Simulation summary

Formula  System  Theory  Remark  Direct nonradiative multiphonon hole capture cross section at T = 300 K, initial charge state +2 [cm²]
monoclinic hafnium oxide  N interstitial, net spin moment: 0 μB for charge +3, 1 μB for charge +2  r²SCAN + one-dimensional multiphonon theory with HSE06 coupling  a lower electronic state was found; the host also self-traps holes; the repulsion is overstated; such values missed their lab check badly, and real capture can be far faster  2.4e-23